| formula | space group | system | method | result |
|---|---|---|---|---|
| post-aragonite barium carbonate | - | nitrogen at the oxygen position, 4e (0.25, 0.55, 0.63) | r2SCAN with HSE06 band edges | (+/0) defect level above the top of the valence band 0.46 eV; (+/0) defect level below the bottom of the conduction band 6.02 eV; (0/-) defect level above the top of the valence band 2.82 eV; (0/-) defect level below the bottom of the conduction band 3.65 eV |
| MoSeS | P-6m2 | F on S's site, in the growth that favours it most | r2SCAN+rVV10 with HSE06 band edges | formation energy with the Fermi level at midgap 1.42 eV |